A C atom (bonded to O and 2 C, and to O of the surface) of intact adsorbed acetone on amorphous HfO$_2$ with 6.7 OH groups/nm² (at a coverage of 0.84/nm²) was studied in HSE06 ΔSCF on r²SCAN+rVV10 geometries (remark: not checked against measurements; one small patch, and a learned potential made the glass; a bond of the surface opens), where its core-level C 1s binding-energy shift (relative to C bonded to O and 2 C in gaseous acetone) equals -1.16 eV.
Within transition-state theory on r²SCAN+rVV10, the reaction [C6H5N]H* + CoCp2 → [C6H5N]Co(C5H5)* + CpH (CoCp2 = bis(cyclopentadienyl)cobalt) at a full inhibitor layer of aniline (bound by aniline → C6H6N* + ½ H2; 2.0 per nm²) on clean Co(0001) surface (surface cell area 1.47 nm², p = 10 Pa) (remark: not checked against measurements; a spectator ligand has slipped on or left its metal; with estimated vibrations) is found to have a log10 of the prefactor of the reaction from the adsorbed state in s⁻¹ (250 °C) of 11.2 and a log10 of the rate constant of the reaction from the adsorbed state in s⁻¹ (250 °C) of -4.1.
Within transition-state theory with Eckart tunneling on PW6B95-D3(BJ)//ωB97X-D3(BJ), the gas-phase ligand-exchange reaction TiF$_4$ + AlH$_3$ → TiHF$_3$ + AlH$_2$F (remark: not checked against measurements; in ωB97M-V at 300 °C it's limited by collisions, so only an upper bound; overstated, as the saddle lies below the reactants) is found to have a log10 of the rate constant in cm³ molecule⁻¹ s⁻¹ (100 °C, high-pressure limit) of -9.5, a log10 of the rate constant in cm³ molecule⁻¹ s⁻¹ (200 °C, high-pressure limit) of -9.4, a log10 of the rate constant in cm³ molecule⁻¹ s⁻¹ (300 °C, high-pressure limit) of -9.4 and a log10 of the rate constant in cm³ molecule⁻¹ s⁻¹ (400 °C, high-pressure limit) of -9.3.
Within HSE06 on r²SCAN geometries, an In atom (bonded to 5 O; 3.32 Å from the defect) at an O vacancy holding one H (charge +1; as H on metal; the missing O was bonded to 1 In and 2 Ga; nearest metals Ga at 1.9 Å, Ga at 1.9 Å, In at 2.7 Å, Zn at 3.4 Å and In at 3.5 Å) in amorphous In-Ga-Zn oxide (In:Ga:Zn = 1:3:2) (remark: such values missed their lab check, which had only other elements; a learned potential made the glass) is found to have a quadrupole coupling C_Q of ¹¹⁵In of -250 MHz.
A Zn atom (neighbours O at 1.87, 1.92 and 2.01 Å; H at 1.65 Å; nearest metal Zn at 2.87 Å; 1.65 Å from the defect) at an O vacancy holding two H (charge 0; as two H on metals; the missing O was bonded to 2 In, 1 Ga and 1 Zn; nearest metals Ga at 1.7 Å, Zn at 2.0 Å, In at 2.2 Å, In at 2.6 Å and Zn at 3.3 Å) in amorphous InGaZnO4 (cooled at 3 K/ps) was studied in HSE06 ΔSCF on r²SCAN geometries (remark: not checked against measurements; a learned potential made the glass), where its core-level Zn 2p binding-energy shift (relative to its element's mean in the defect-free film) equals 0.18 eV.
H on P's site in zinc-blende BP [F-43m] (neutral, H relaxed off the site) was studied in r²SCAN + T-matrix and Boltzmann transport (remark: this method missed its lab check), where its lattice thermal conductivity at 300 K (1e17 defects/cm³) equals 470 W/(m K), its lattice thermal conductivity at 300 K (1e18 defects/cm³) equals 451 W/(m K), its lattice thermal conductivity at 300 K (1e19 defects/cm³) equals 344 W/(m K), its lattice thermal conductivity at 300 K (1e20 defects/cm³) equals 153 W/(m K) and its lattice thermal conductivity at 300 K (1e21 defects/cm³) equals 49.7 W/(m K).
Si$_3$N$_4$ [P6$_3$/m] (β-Si$_3$N$_4$ prototype, sheared along [$\bar{1}$2$\bar{1}$0] on (10$\bar{1}$0), all other stresses zero) was studied in DFT (PBEsol), where its true shear stress (at 1.4% shear strain) equals 1.52 GPa, its true shear stress (at 3.5% shear strain) equals 3.76 GPa, its true shear stress (at 7% shear strain) equals 7.41 GPa, its true shear stress (at 10.5% shear strain) equals 10.9 GPa, its true shear stress (at 14% shear strain) equals 14.3 GPa and its true shear stress (at 17.5% shear strain) equals 17.6 GPa.
Within PBEsol ΔSCF on r²SCAN+rVV10 geometries, an O atom (in C6H18N3O3Sn; bonded to O and C; accepting an H bond from O) of the adsorbed product of the step O-Sn(NMe2)3* + O3 → O-Sn(NMe2)2(NMeCH2-OOOH)* (earlier: Sn(NMe2)4 binds at O-H and loses NMe2 as HNMe2) on α-cristobalite SiO$_2$(101) surface with 4.9 single silanol groups per nm² (at a coverage of 0.61/nm²) (remark: not checked against measurements; the product may have lower forms; less sure, as electrons probably drifted into a level that the hole pulls down) is found to have a core-level O 1s binding-energy shift (relative to O bonded to O in gaseous O3) of -2.49 eV.
Al migration by the vacancy mechanism in Ta [Im-3m] (on Ta's site, paired with a vacancy of Ta) was studied in RPBE on r²SCAN geometries (remark: not checked against measurements), where its migration barrier (in all three dimensions) equals 0.83 eV, its top of the highest hop in which the guest moves (above the lowest guest-vacancy pair) equals 0.74 eV and its solute-vacancy binding energy (positive if they attract) equals 0.37 eV.
Within optB88-vdW//rev-vdW-DF2, SiCl4 adsorbed on Si-terminated NiSi2(111) precovered with 2.6 Me-amd per nm² (1.54 nm² cell, Me-amd: N,N'-dimethylacetamidinate) (remark: the same calculation in rev-vdW-DF2 missed its lab check on clean surfaces; the clean surface's cell may differ in width) is found to have a change in adsorption energy from the clean surface (positive if weaker) of -0.11 eV.
the aqueous [Ni(C$_3$H$_4$N$_2$)(OH)(H$_2$O)$_4$]⁺ ion (octahedral, triplet, ligand bound by 1 ring N, protonated at ring N; ligand, in any protonation state: imidazole) was studied in ωB97M-V/SMD//B3LYP-D4 with 12 explicit outer waters, where its total intrinsic atomic orbital charge on the outer waters equals 0.11 e.
the Σ11 (332)[1-10] symmetric tilt grain boundary in diamond-cubic Si was studied in DFT (PBEsol) (remark: not checked against measurements; may depend on the cell's size), where its grain boundary energy equals 0.367 J/m².
An As dopant on an Al site in alpha-Al$_2$O$_3$ [R$\bar{3}$c] (defect charge +2, conc. 1E20 cm-3, w/o free-carrier scattering, directional avg.) was studied in HSE06 (partly with r²SCAN force constants) + T-matrix and Boltzmann transport (remark: the same calculation in r2SCAN missed its lab check on dopants that give free carriers; the defect's scattering is probably a little low), where its lattice thermal conductivity at 200 K equals 53.9 W/(m K), its lattice thermal conductivity at 400 K equals 22.6 W/(m K) and its lattice thermal conductivity at 600 K equals 15.0 W/(m K).
TaN [P$\bar{6}$m2] (WC-type, [2$\bar{1}$$\bar{1}$0] tension under a constant hydrostatic pressure of 4 GPa, other stress components relaxed, stress and strain relative to the hydrostatic state) was studied in DFT (r2SCAN), where its shortest Ta-N distance (among the unstrained crystal's neighbours, at the highest stress) equals 2.15 Å and its longest Ta-N distance (among the unstrained crystal's neighbours, at the highest stress) equals 2.41 Å.
Within HISS, substitutional N at the O site in a-InGaZnO with In:Ga:Zn = 10:1:1 (O site with original O–In bond lengths of 2.11, 2.18, 2.20 and 2.44 Å, E$_F$ at the CBM, referenced to ½N$_2$ and ½O$_2$) (remark: a learned potential made the glass; not checked against measurements, and a related check on crystals missed; one site in one model) is found to have a formation energy (charge +1) of 5.04 eV and a formation energy (charge -1) of 4.05 eV.
a free-standing (110) film of 5 cation layers cut from zinc blende (F-43m) AlN (hkl relative to a 4.4 Å × 4.4 Å × 4.4 Å cell, unpassivated) was studied in HSE06 on r²SCAN+rVV10 geometries (remark: not checked against measurements), where its surface energy (mean of both faces) equals 2.46 J/m², its energy relative to the bulk wurtzite (P63mc) phase equals 878.2 meV per cation, its energy of the crystal that it was cut from relative to the bulk wurtzite (P63mc) phase equals 51.5 meV per cation and its magnitude of the difference between its faces' vacuum levels equals 0.00 eV.